compound & space group & case & theory & remark & result \\
\hline
Mn2Rh3Ge & P-3m1, #164 & at a pressure of 6 GPa & PBEsol & - & elastic stiffness constant C13 154.5 GPa; elastic stiffness constant C33 427.9 GPa; elastic stiffness constant C44 91.36 GPa; maximum spin magnetic moment on a single atom 3.615 μB; ν_VRH 0.315; v_L (polycrystal) 6.103 km/s \\
BaSrPb & P4/nmm & - & r2SCAN & - & elastic stiffness constant C13 16.77 GPa; elastic stiffness constant C33 43.92 GPa; elastic stiffness constant C44 10.08 GPa; ν_VRH 0.262; v_L (polycrystal) 2.693 km/s; transverse acoustic velocity v_T in polycrystalline form 1.530 km/s \\
Al5MoRh4 & P4/mmm, #123 & - & PBEsol & - & elastic stiffness constant C13 151.5 GPa; elastic stiffness constant C33 294.8 GPa; elastic stiffness constant C44 125.0 GPa; maximum spin magnetic moment on a single atom 0.478 μB; ν_VRH 0.305; v_L (polycrystal) 6.424 km/s \\
SrS3 & P-421m & - & r2SCAN & - & elastic stiffness constant C13 18.91 GPa; elastic stiffness constant C33 74.50 GPa; elastic stiffness constant C44 22.56 GPa; ν_VRH 0.250; v_L (polycrystal) 4.779 km/s; transverse acoustic velocity v_T in polycrystalline form 2.761 km/s \\
NbMnPd6 & P4/mmm, #123 & at a pressure of 10 GPa & HSE12 & - & elastic stiffness constant C13 179.3 GPa; elastic stiffness constant C33 317.1 GPa; elastic stiffness constant C44 127.8 GPa; maximum spin magnetic moment on a single atom 4.548 μB; ν_VRH 0.304; v_L (polycrystal) 5.672 km/s \\
Nb2Pb & I4/mmm, #139 & - & r2SCAN & - & elastic stiffness constant C13 101.3 GPa; elastic stiffness constant C33 238.1 GPa; elastic stiffness constant C44 82.89 GPa; ν_VRH 0.281; v_L (polycrystal) 4.785 km/s; transverse acoustic velocity v_T in polycrystalline form 2.640 km/s \\
TlLiZnS2 & I-4m2 & - & AM05 & - & elastic stiffness constant C13 24.13 GPa; elastic stiffness constant C33 54.94 GPa; elastic stiffness constant C44 12.11 GPa; ν_VRH 0.301; v_L (polycrystal) 3.382 km/s; transverse acoustic velocity v_T in polycrystalline form 1.804 km/s \\
NbFe2Ni5 & I4/mmm, #139 & - & r2SCAN & - & elastic stiffness constant C13 165.1 GPa; elastic stiffness constant C33 285.5 GPa; elastic stiffness constant C44 116.2 GPa; maximum spin magnetic moment on a single atom 2.733 μB; ν_VRH 0.321; v_L (polycrystal) 5.925 km/s \\
Ni8Cd & I4/mmm & - & r2SCAN & - & elastic stiffness constant C13 153.0 GPa; elastic stiffness constant C33 259.6 GPa; elastic stiffness constant C44 115.2 GPa; maximum spin magnetic moment on a single atom 0.732 μB; ν_VRH 0.308; v_L (polycrystal) 5.609 km/s \\
Sc2InO & R-3m, #166 & - & PBEsol & - & elastic stiffness constant C13 60.79 GPa; elastic stiffness constant C33 209.0 GPa; elastic stiffness constant C44 71.44 GPa; ν_VRH 0.231; v_L (polycrystal) 6.027 km/s; transverse acoustic velocity v_T in polycrystalline form 3.564 km/s \\
RaAgSF & P4/nmm, #129 & - & PBEsol & - & elastic stiffness constant C13 46.98 GPa; elastic stiffness constant C33 75.27 GPa; elastic stiffness constant C44 32.85 GPa; ν_VRH 0.308; v_L (polycrystal) 3.539 km/s; transverse acoustic velocity v_T in polycrystalline form 1.863 km/s \\
AgBGeS4 & I-4, #82 & - & PBEsol & - & elastic stiffness constant C13 52.12 GPa; elastic stiffness constant C33 78.03 GPa; elastic stiffness constant C44 30.51 GPa; ν_VRH 0.322; v_L (polycrystal) 4.761 km/s; transverse acoustic velocity v_T in polycrystalline form 2.438 km/s \\
BeHg2ZnTe4 & P-4m2, #115 & - & PBEsol & - & elastic stiffness constant C13 39.87 GPa; elastic stiffness constant C33 67.20 GPa; elastic stiffness constant C44 27.16 GPa; ν_VRH 0.317; v_L (polycrystal) 3.276 km/s; transverse acoustic velocity v_T in polycrystalline form 1.695 km/s \\
WRu2Ga & P4/mmm, #123 & - & PBEsol & - & elastic stiffness constant C13 244.4 GPa; elastic stiffness constant C33 345.3 GPa; elastic stiffness constant C44 157.4 GPa; ν_VRH 0.319; v_L (polycrystal) 5.642 km/s; transverse acoustic velocity v_T in polycrystalline form 2.908 km/s \\
CrMoC2 & P-6m2, #187 & - & PBEsol & - & elastic stiffness constant C13 191.7 GPa; elastic stiffness constant C33 857.6 GPa; elastic stiffness constant C44 273.0 GPa; ν_VRH 0.223; v_L (polycrystal) 9.447 km/s; transverse acoustic velocity v_T in polycrystalline form 5.640 km/s \\
Ca2ZrO2Se2 & I4/mmm & - & PBEsol & - & elastic stiffness constant C13 30.06 GPa; elastic stiffness constant C33 105.4 GPa; elastic stiffness constant C44 37.74 GPa; ν_VRH 0.233; v_L (polycrystal) 5.856 km/s; transverse acoustic velocity v_T in polycrystalline form 3.457 km/s \\
CsTl2TaSe4 & I-42m, #121 & - & r2SCAN & - & elastic stiffness constant C13 6.24 GPa; elastic stiffness constant C33 30.55 GPa; elastic stiffness constant C44 2.84 GPa; ν_VRH 0.346; v_L (polycrystal) 2.085 km/s; transverse acoustic velocity v_T in polycrystalline form 1.012 km/s \\
MgTe & P-3m1, #164 & - & rev-vdW-DF2 & - & elastic stiffness constant C13 10.70 GPa; elastic stiffness constant C33 20.85 GPa; elastic stiffness constant C44 6.34 GPa; ν_VRH 0.318 \\
CuGaSiTe4 & I-4 & on the lattice of CuInSiTe4 & PBEsol & - & elastic stiffness constant C13 20.92 GPa; elastic stiffness constant C33 40.72 GPa; elastic stiffness constant C44 25.90 GPa; ν_VRH 0.217; v_L (polycrystal) 3.097 km/s; transverse acoustic velocity v_T in polycrystalline form 1.862 km/s \\
BaLuTe2Cl & P4/mmm, #123 & - & PBEsol & - & elastic stiffness constant C13 12.79 GPa; elastic stiffness constant C33 109.4 GPa; elastic stiffness constant C44 13.94 GPa; ν_VRH 0.275; v_L (polycrystal) 3.535 km/s; transverse acoustic velocity v_T in polycrystalline form 1.970 km/s \\
MnZn4Cd2 & I4/mmm, #139 & - & PBEsol & not the ground state & elastic stiffness constant C13 77.39 GPa; elastic stiffness constant C33 151.8 GPa; elastic stiffness constant C44 67.19 GPa; maximum spin magnetic moment on a single atom 0.333 μB; ν_VRH 0.277; v_L (polycrystal) 4.621 km/s \\
MnRu5Ga4 & P4/mmm, #123 & lattice parameters set to MnCo5Ga4 values & r2SCAN & - & elastic stiffness constant C13 330.4 GPa; elastic stiffness constant C33 609.5 GPa; elastic stiffness constant C44 216.7 GPa; maximum spin magnetic moment on a single atom 2.765 μB; ν_VRH 0.315; v_L (polycrystal) 7.376 km/s \\
Pt2NiSn & P4/mmm, #123 & - & PBEsol & - & elastic stiffness constant C13 169.3 GPa; elastic stiffness constant C33 310.6 GPa; elastic stiffness constant C44 81.67 GPa; ν_VRH 0.333; v_L (polycrystal) 4.546 km/s; transverse acoustic velocity v_T in polycrystalline form 2.273 km/s \\
LaClAt2 & R3m & - & r2SCAN+D3(BJ) & - & elastic stiffness constant C13 7.97 GPa; elastic stiffness constant C33 18.56 GPa; elastic stiffness constant C44 5.70 GPa; ν_VRH 0.338 \\